At the r2SCAN+rVV10 level, the etch step (*O)SiF3 + H2O(g) → *OH + SiF3(OH)(g) (H2O breaking the last Si-O back bond; once the site has reacted with 1 HF) on hydroxylated α-quartz SiO2(0001) surface with a geminal silanol density of 9.7 OH/nm² (surface unit cell of 1.44 nm²) (remark: not checked against measurements) shows a pre-reaction adsorption energy, negative for a bound state of -0.51 eV, a ΔEr from isolated reactants to desorbed products of 0.20 eV, a most favorable ΔEr among the sites examined, with reactants and products both at infinite separation of 0.15 eV, a reaction energy before product desorption, relative to the separated reactants of -0.38 eV and a desorption energy of the volatile product of 0.58 eV.